DFT results

ωB97M-V/SMD//B3LYP-D4 run on the aqueous cleavage of the Si-O bond of SiF3-OH by water, 3 further explicit waters, in pure water, associative path (remark: this method missed its lab check) finished: electronic energy of adduct INT3 minus the sum of the electronic energies of the isolated reactants = -42.3 kJ/mol, electronic energy of the fourth transition state (Si–O bond breaking) with respect to the isolated reactants = -30.4 kJ/mol, electronic energy of the product complex relative to the isolated reactants = -47.8 kJ/mol
ωB97M-V/SMD//B3LYP-D4 run on HF2⁻-induced splitting of the Si–N bond of the water-solvated silicon nitride cluster Si(NH2)2(OH)-N(SiH3)2, 3 added explicit waters, c(etchant) = 1 mol/L, along the associative path (remark: this method missed its lab check) finished: electronic energy of adduct INT3 minus the sum of the electronic energies of the isolated reactants = -43.3 kJ/mol, electronic energy of the fourth transition state (Si–N bond breaking) with respect to the isolated reactants = -35.8 kJ/mol, electronic energy of the product complex relative to the isolated reactants = -127.4 kJ/mol
ωB97M-V/SMD//B3LYP-D4 run on the aqueous cleavage of the Si-N bond of Si(NH2)2(OH)-NHSiH3 (a cluster model of silicon nitride) by water (helped by H2PO4⁻), 3 further explicit waters, etchant at 1 mol/L, associative path (remark: this method missed its lab check) finished: electronic energy of adduct INT3 minus the sum of the electronic energies of the isolated reactants = -90.1 kJ/mol, ΔEel(TS4, H transfer) vs. separated reactants = -90.4 kJ/mol, electronic energy of INT4 (adduct) relative to the separated reactants = -117.3 kJ/mol, electronic energy of the fifth transition state (Si–O bond breaking) relative to the isolated reactants = -68.8 kJ/mol, electronic energy of the 5th intermediate (adduct) minus the sum of the electronic energies of the isolated reactants = -107.8 kJ/mol, electronic energy of the sixth transition state relative to the separated reactants (H transfer) = -69.2 kJ/mol
ωB97M-V/SMD//B3LYP-D4 run on Hf–N bond scission in Hf(OH)3-NH2 (oxidized Hf nitride surface cluster) by aqueous H2O2 with retention of the O–O bond, 3 additional explicit water molecules, 1 M etchant, pathway in which the metal first binds the incoming group (remark: this method missed its lab check; includes the metal's uptake of water; the metal may hold too few waters) finished: electronic energy of the third intermediate relative to the separated reactants (with the bond whole and a new group other than water on the metal) = -199.3 kJ/mol, electronic energy of the fourth transition state (Hf–N bond breaking) with respect to the isolated reactants = -146.4 kJ/mol, electronic energy of the product complex relative to the isolated reactants = -181.0 kJ/mol
ωB97M-V/SMD//B3LYP-D4 run on the aqueous cleavage of the Si-O bond of SiF3-OSi(OH)3 (a cluster model of SiO2) by OH⁻ with N(CH3)4⁺, 3 further explicit waters, etchant at 1 mol/L, its parts already together, associative path (remark: this method missed its lab check) finished: electronic energy of adduct INT3 minus the sum of the electronic energies of the isolated reactants = -134.2 kJ/mol, electronic energy of the product complex relative to the isolated reactants = -171.8 kJ/mol
ωB97M-V/SMD//B3LYP-D4 run on the aqueous cleavage of the Y-O bond of Y(OH)2(H2O)-OSi(OH)3 (a cluster model of a silicate of Y) by H2O2 (keeping its O-O bond), 3 further explicit waters, etchant at 1 mol/L, a path on which the metal first binds the new group (remark: this method missed its lab check; includes the metal's uptake of water; the metal may hold too few waters; forms with a further bridge, which can be much lower, were left out) finished: electronic energy of the third intermediate relative to the separated reactants (with the bond whole and a new group other than water on the metal) = -107.5 kJ/mol, electronic energy of the fourth transition state (Y–O bond breaking) with respect to the isolated reactants = -84.5 kJ/mol, electronic energy of the product complex relative to the isolated reactants = -100.5 kJ/mol
ωB97M-V/SMD//B3LYP-D4 run on acid hydrolysis of the Si–N bond in the silicon nitride cluster model Si(NH2)F2-NHSiH3 by H3O⁺ in aqueous solution, 3 added explicit waters, c(etchant) = 1 mol/L, along the associative path (remark: this method missed its lab check) finished: electronic energy of adduct INT3 minus the sum of the electronic energies of the isolated reactants = -119.1 kJ/mol, electronic energy of the fourth transition state relative to the separated reactants (Si-O forms) = -101.5 kJ/mol, electronic energy of INT4 (adduct) relative to the separated reactants = -137.8 kJ/mol, electronic energy of the fifth transition state relative to the separated reactants (Si-N breaks and H transfer) = -87.1 kJ/mol, electronic energy of the product complex relative to the isolated reactants = -162.2 kJ/mol
ωB97M-V/SMD//B3LYP-D4 run on the aqueous cleavage of the Si-O bond of SiF3-OSi(OH)3 (a cluster model of SiO2) by water (helped by HF), 3 further explicit waters, etchant at 1 mol/L, associative path (remark: this method missed its lab check) finished: electronic energy of adduct INT3 minus the sum of the electronic energies of the isolated reactants = -37.8 kJ/mol, electronic energy of the fourth transition state (Si–O bond breaking) with respect to the isolated reactants = -40.2 kJ/mol, electronic energy of the product complex relative to the isolated reactants = -40.1 kJ/mol
ωB97M-V/SMD//B3LYP-D4 run on aqueous-phase rupture of the Si–O linkage in Si(OH)F2-OSi(OH)3, a cluster mimicking SiO2, by HF2⁻ in the presence of NH4⁺, extra explicit H2O: 3, etchant: 1 mol/L, preassociated, mechanism: associative (remark: this method missed its lab check) finished: electronic energy of adduct INT3 minus the sum of the electronic energies of the isolated reactants = -88.9 kJ/mol, electronic energy of the fourth transition state (Si–O bond breaking) with respect to the isolated reactants = -87.9 kJ/mol, electronic energy of the product complex relative to the isolated reactants = -99.6 kJ/mol
ωB97M-V/SMD//B3LYP-D4 run on the aqueous cleavage of the Si-N bond of Si(NH2)3-NHSi(NH2)3 (a cluster model of silicon nitride) by acid hydrolysis with H3O⁺, 3 further explicit waters, etchant at 1 mol/L, associative path (remark: this method missed its lab check) finished: electronic energy of adduct INT3 minus the sum of the electronic energies of the isolated reactants = -187.5 kJ/mol, electronic energy of the fourth transition state relative to the separated reactants (2 H transfers) = -108.7 kJ/mol, electronic energy of INT4 (adduct) relative to the separated reactants = -116.4 kJ/mol, electronic energy of the fifth transition state relative to the separated reactants (H transfer) = -107.5 kJ/mol, electronic energy of the 5th intermediate (adduct) minus the sum of the electronic energies of the isolated reactants = -158.7 kJ/mol, electronic energy of the sixth transition state relative to the separated reactants (Si-N breaks) = -119.6 kJ/mol
ωB97M-V/SMD//B3LYP-D4 run on the aqueous cleavage of the Si-N bond of Si(OH)2F-NHSiH3 (a cluster model of silicon nitride) by OH⁻, 3 further explicit waters, etchant at 1 mol/L, associative path (remark: this method missed its lab check) finished: electronic energy of adduct INT3 minus the sum of the electronic energies of the isolated reactants = -82.8 kJ/mol, electronic energy of the fourth transition state (Si–N bond breaking) with respect to the isolated reactants = -79.1 kJ/mol, electronic energy of the product complex relative to the isolated reactants = -121.2 kJ/mol
ωB97M-V/SMD//B3LYP-D4 run on the aqueous cleavage of the Si-O bond of SiF3-OSiF3 (a cluster model of SiO2) by HF with H3O⁺, 3 further explicit waters, etchant at 1 mol/L, its parts already together, associative path (remark: this method missed its lab check) finished: electronic energy of adduct INT3 minus the sum of the electronic energies of the isolated reactants = -60.5 kJ/mol, electronic energy of the fourth transition state (Si–O bond breaking) with respect to the isolated reactants = -46.5 kJ/mol, electronic energy of the product complex relative to the isolated reactants = -46.4 kJ/mol
ωB97M-V/SMD//B3LYP-D4 run on Si-N cleavage reaction in the SiN_x wet etch by aqueous H3PO4 (model cluster Si(NH2)2F-NHSiH3), 3 added explicit waters, c(etchant) = 1 mol/L, along the associative path (remark: this method missed its lab check) finished: electronic energy of adduct INT3 minus the sum of the electronic energies of the isolated reactants = -145.7 kJ/mol, electronic energy of the fourth transition state relative to the separated reactants (3 H transfers) = -131.4 kJ/mol, electronic energy of INT4 (adduct) relative to the separated reactants = -194.2 kJ/mol, electronic energy of the fifth transition state (Si–N bond breaking) relative to the isolated reactants = -151.5 kJ/mol, electronic energy of the product complex relative to the isolated reactants = -176.6 kJ/mol
ωB97M-V/SMD//B3LYP-D4 run on ethylenediamine-assisted hydrolysis of the Si–Si bond in the silicon cluster model Si(SiH3)(OH)2-SiH3 in aqueous solution, 3 added explicit waters, c(etchant) = 1 mol/L, along the associative path (remark: this method missed its lab check) finished: electronic energy of the third intermediate relative to the separated reactants (with the bond broken and a new group on the center) = -66.2 kJ/mol, ΔEel(TS4, H transfer) vs. separated reactants = -40.7 kJ/mol, electronic energy of the product complex relative to the isolated reactants = -164.1 kJ/mol
ωB97M-V/SMD//B3LYP-D4 run on HF2⁻-induced splitting of the Si–N bond of the water-solvated silicon nitride cluster Si(NH2)3-NHSi(NH2)3, 3 added explicit waters, c(etchant) = 1 mol/L, along the associative path (remark: this method missed its lab check) finished: electronic energy of adduct INT3 minus the sum of the electronic energies of the isolated reactants = -85.4 kJ/mol, electronic energy of the fourth transition state (Si–N bond breaking) with respect to the isolated reactants = -73.3 kJ/mol, electronic energy of the product complex relative to the isolated reactants = -142.3 kJ/mol
ωB97M-V/SMD//B3LYP-D4 run on aqueous-phase rupture of the Si–O linkage in Si(OH)F2-OSiH3, a cluster mimicking SiO2, by HF2⁻ in the presence of NH4⁺, extra explicit H2O: 3, etchant: 1 mol/L, preassociated, mechanism: associative (remark: this method missed its lab check) finished: electronic energy of adduct INT3 minus the sum of the electronic energies of the isolated reactants = -71.6 kJ/mol, ΔEel(TS4, H transfer) vs. separated reactants = -70.9 kJ/mol, electronic energy of INT4 (adduct) relative to the separated reactants = -79.3 kJ/mol, electronic energy of the fifth transition state (Si–O bond breaking) relative to the isolated reactants = -66.7 kJ/mol, electronic energy of the product complex relative to the isolated reactants = -86.8 kJ/mol
ωB97M-V/SMD//B3LYP-D4 run on the aqueous cleavage of the Si-Si bond of Si(OH)3-SiH2OH (a cluster model of silicon) by water, 3 further explicit waters, in pure water, associative path (remark: this method missed its lab check) finished: electronic energy of the third intermediate relative to the separated reactants (with the bond broken and a new group on the center) = 3.2 kJ/mol, electronic energy of the fourth transition state relative to the separated reactants (3 H transfers) = 24.2 kJ/mol, electronic energy of the product complex relative to the isolated reactants = -170.8 kJ/mol
ωB97M-V/SMD//B3LYP-D4 run on aqueous cleavage of the Hf-N bond of Hf(NH2)3-NHHf(NH2)3 (a cluster model of a nitrogen-rich nitride of Hf) by H3PO4, 3 additional explicit water molecules, 1 M etchant, pathway in which the metal first binds the incoming group (remark: this method missed its lab check; includes the metal's uptake of water; the metal may hold too few waters; forms with a further bridge, which can be much lower, were left out) finished: electronic energy of the third intermediate relative to the separated reactants (with the bond whole and a new group other than water on the metal) = -749.3 kJ/mol, ΔEel(TS4, H transfer) vs. separated reactants = -705.8 kJ/mol, electronic energy of the fourth intermediate relative to the separated reactants (with the bond whole and a new group other than water on the metal) = -722.1 kJ/mol, electronic energy of the fifth transition state (Hf–N bond breaking) relative to the isolated reactants = -662.1 kJ/mol, electronic energy of the product complex relative to the isolated reactants = -696.3 kJ/mol
ωB97M-V/SMD//B3LYP-D4 run on Si(OSiH3)2(OH)-NHSiH3 + F⁻ reaction in water (Si–N cleavage, silicon oxynitride cluster model), 3 added explicit waters, c(etchant) = 1 mol/L, along the associative path (remark: this method missed its lab check) finished: electronic energy of adduct INT3 minus the sum of the electronic energies of the isolated reactants = -36.3 kJ/mol, electronic energy of the fourth transition state (Si–N bond breaking) with respect to the isolated reactants = -30.3 kJ/mol, electronic energy of the product complex relative to the isolated reactants = -70.8 kJ/mol
ωB97M-V/SMD//B3LYP-D4 run on aqueous cleavage of the Si-O bond of SiF3-OAs(OH)2 (a cluster model of arsenic-doped oxide) by HF with H3O⁺, extra explicit H2O: 3, etchant: 1 mol/L, preassociated, mechanism: associative (remark: this method missed its lab check) finished: electronic energy of adduct INT3 minus the sum of the electronic energies of the isolated reactants = -82.3 kJ/mol, electronic energy of the fourth transition state (Si–O bond breaking) with respect to the isolated reactants = -59.4 kJ/mol, electronic energy of the product complex relative to the isolated reactants = -88.3 kJ/mol
ωB97M-V/SMD//B3LYP-D4 run on the aqueous cleavage of the Si-O bond of SiF3-OSi(OH)3 (a cluster model of SiO2) by HF2⁻, 3 further explicit waters, etchant at 1 mol/L, associative path (remark: this method missed its lab check) finished: electronic energy of adduct INT3 minus the sum of the electronic energies of the isolated reactants = -131.2 kJ/mol, electronic energy of the fourth transition state (Si–O bond breaking) with respect to the isolated reactants = -107.8 kJ/mol, electronic energy of the product complex relative to the isolated reactants = -141.1 kJ/mol
ωB97M-V/SMD//B3LYP-D4 run on aqueous cleavage of the Si-F bond of Si(OSiH3)3-F (a cluster model of fluorinated SiO2) by water, associative mechanism, in pure water, 3 extra water molecules treated explicitly (remark: this method missed its lab check) finished: electronic energy of adduct INT3 minus the sum of the electronic energies of the isolated reactants = -11.0 kJ/mol, electronic energy of the fourth transition state relative to the separated reactants (Si-F breaks and 2 H transfers) = 5.8 kJ/mol, electronic energy of the product complex relative to the isolated reactants = -15.2 kJ/mol
ωB97M-V/SMD//B3LYP-D4 run on ethylenediamine-mediated aqueous Si–N bond hydrolysis in the Si(NHSiH3)2F-NHSiH3 cluster model of SiN_x, 3 added explicit waters, c(etchant) = 1 mol/L, along the associative path (remark: this method missed its lab check) finished: electronic energy of adduct INT3 minus the sum of the electronic energies of the isolated reactants = -64.2 kJ/mol, electronic energy of the fourth transition state relative to the separated reactants (Si-N breaks and H transfer) = -45.2 kJ/mol, electronic energy of the product complex relative to the isolated reactants = -77.4 kJ/mol
ωB97M-V/SMD//B3LYP-D4 run on aqueous cleavage of the Si-O bond of Si(OSi(OH)3)(OH)2-OSi(OH)3 (a cluster model of SiO2) by HF with H3O⁺, extra explicit H2O: 3, etchant: 1 mol/L, preassociated, mechanism: associative (remark: this method missed its lab check) finished: electronic energy of adduct INT3 minus the sum of the electronic energies of the isolated reactants = -51.5 kJ/mol, electronic energy of the fourth transition state (Si–O bond breaking) with respect to the isolated reactants = -48.7 kJ/mol, electronic energy of the product complex relative to the isolated reactants = -80.6 kJ/mol
ωB97M-V/SMD//B3LYP-D4 run on the aqueous cleavage of the Si-N bond of Si(NH2)2F-NHSiH3 (a cluster model of silicon nitride) by water (helped by acetic acid), 3 further explicit waters, etchant at 1 mol/L, associative path (remark: this method missed its lab check) finished: electronic energy of adduct INT3 minus the sum of the electronic energies of the isolated reactants = -103.0 kJ/mol, electronic energy of the fourth transition state (Si–N bond breaking) with respect to the isolated reactants = -70.8 kJ/mol, electronic energy of the product complex relative to the isolated reactants = -152.9 kJ/mol
ωB97M-V/SMD//B3LYP-D4 run on Si–O bond cleavage in SiF3-OSiH3 (a cluster model of SiO2) by HF2⁻ in aqueous solution, 3 added explicit waters, c(etchant) = 1 mol/L, along the associative path (remark: this method missed its lab check) finished: electronic energy of adduct INT3 minus the sum of the electronic energies of the isolated reactants = -120.1 kJ/mol, electronic energy of the fourth transition state (Si–O bond breaking) with respect to the isolated reactants = -89.0 kJ/mol, electronic energy of the product complex relative to the isolated reactants = -124.3 kJ/mol
ωB97M-V/SMD//B3LYP-D4 run on the aqueous cleavage of the Si-N bond of SiH2(NH2)-NHSiH3 (a cluster model of hydrogen-rich nitride or polysilazane) by water (helped by H3PO4), 3 further explicit waters, etchant at 1 mol/L, associative path (remark: this method missed its lab check) finished: electronic energy of adduct INT3 minus the sum of the electronic energies of the isolated reactants = -103.9 kJ/mol, ΔEel(TS4, H transfer) vs. separated reactants = -100.5 kJ/mol, electronic energy of INT4 (adduct) relative to the separated reactants = -107.8 kJ/mol, electronic energy of the fifth transition state (Si–O bond breaking) relative to the isolated reactants = -94.8 kJ/mol, electronic energy of the 5th intermediate (adduct) minus the sum of the electronic energies of the isolated reactants = -111.2 kJ/mol, electronic energy of the product complex relative to the isolated reactants = -125.2 kJ/mol
ωB97M-V/SMD//B3LYP-D4 run on the aqueous cleavage of the Si-O bond of Si(OSiH3)(OH)2-OSiH3 (a cluster model of SiO2) by water (helped by NH4⁺), 3 further explicit waters, etchant at 1 mol/L, associative path (remark: this method missed its lab check) finished: electronic energy of adduct INT3 minus the sum of the electronic energies of the isolated reactants = -1.1 kJ/mol, electronic energy of the fourth transition state (Si–O bond breaking) with respect to the isolated reactants = 0.0 kJ/mol, electronic energy of the product complex relative to the isolated reactants = -35.2 kJ/mol
ωB97M-V/SMD//B3LYP-D4 run on Si-O cleavage by aqueous HF/CH3COOH in a SiF3-OSi(OH)3 cluster representing SiO2, extra explicit H2O: 3, etchant: 1 mol/L, preassociated, mechanism: associative (remark: this method missed its lab check) finished: electronic energy of adduct INT3 minus the sum of the electronic energies of the isolated reactants = -81.0 kJ/mol, electronic energy of the fourth transition state (Si–O bond breaking) with respect to the isolated reactants = -60.6 kJ/mol, electronic energy of the product complex relative to the isolated reactants = -76.6 kJ/mol
ωB97M-V/SMD//B3LYP-D4 run on the aqueous cleavage of the Si-Ge bond of Si(GeH3)F2-GeH3 (a cluster model of SiGe) by HF2⁻, 3 further explicit waters, etchant at 1 mol/L, associative path (remark: this method missed its lab check) finished: electronic energy of the third intermediate relative to the separated reactants (with the bond broken and a new group on the center) = -56.4 kJ/mol, ΔEel(TS4, H transfer) vs. separated reactants = -55.7 kJ/mol, electronic energy of the product complex relative to the isolated reactants = -178.4 kJ/mol
ωB97M-V/SMD//B3LYP-D4 run on Si nitride Si-N bond cleavage by H3PO4 + H3O⁺ (Si(NH2)3-N(SiH3)2 cluster, water as solvent), extra explicit H2O: 3, etchant: 1 mol/L, preassociated, mechanism: associative (remark: this method missed its lab check) finished: electronic energy of adduct INT3 minus the sum of the electronic energies of the isolated reactants = -206.0 kJ/mol, ΔEel(TS4, H transfer) vs. separated reactants = -203.3 kJ/mol, electronic energy of INT4 (adduct) relative to the separated reactants = -232.8 kJ/mol, electronic energy of the fifth transition state relative to the separated reactants (3 H transfers) = -175.0 kJ/mol, electronic energy of the 5th intermediate (adduct) minus the sum of the electronic energies of the isolated reactants = -215.5 kJ/mol, electronic energy of the sixth transition state relative to the separated reactants (Si-N breaks) = -185.3 kJ/mol
ωB97M-V/SMD//B3LYP-D4 run on F⁻-mediated splitting of B(OH)2-NHSiH3 (SiBN model cluster) at its B–N bond under aqueous conditions, 3 added explicit waters, c(etchant) = 1 mol/L, along the associative path (remark: this method missed its lab check) finished: electronic energy of adduct INT3 minus the sum of the electronic energies of the isolated reactants = 6.4 kJ/mol, electronic energy of the fourth transition state (B–N bond breaking) with respect to the isolated reactants = 13.3 kJ/mol, electronic energy of the product complex relative to the isolated reactants = -57.2 kJ/mol